DFT results

A (331)-oriented surface of aluminum antimonide was studied in r2SCAN+rVV10 (remark: may be polar), where its surface energy equals 0.98 J m⁻².